Calculated properties

monoclinic HfO2 (P21/c), S on O's site next to Sn on Hf's site, in its lowest form at each charge by hybrid DFT (HSE06) (remark: not checked against measurements) -> minimum eigenvalue of the elastic dipole tensor P(q = +2), electron chemical potential at the VBM (positive for a defect that expands the host) 4.2 eV, P2 (principal elastic dipole components ordered P1 ≤ P2 ≤ P3, positive = expansive), q = +2, EF = E_VBM 11.2 eV, P1 in the +2 charge state for EF = Ev (elastic dipole principal values ordered P1 ≥ P2 ≥ P3, positive for dilatation of the crystal) 17.5 eV